Formula & Space group & Case & Method & Result \\
\hline
C10H8Cl2CuI2N2 & P-1 & under uniaxial strain of +1.5% in the [100] direction & r2SCAN+D3(BJ) & directionally averaged hole effective mass (harmonic mean) 1.987 mₑ; maximum local spin moment 0.594 μB; energy difference ΔE with respect to the unstrained lattice 0.137 meV/atom; uniaxial stress (tension positive) 0.197 GPa \\
ordered Hg0.5Cd0.5Se0.5Te0.5 & R3m & at the lattice parameters of HgMgSeTe & PET-OMat-S (machine-learned potential) & lowest zone-center optical phonon frequency (negative if imaginary) 18.40 1/cm \\